First-principles data

r²SCAN+rVV10 gives a Pbcn-phase ZrO2 supercell with substitutional doping of 6.25 La per 100 cations and 3.12 Cl per 100 anions (fully relaxed, single Zr30La2O62Cl2 SQS) an effective CN of Cl of 3.7 and a mean bond distance of Cl to its bonded neighbours of 2.641 angstrom.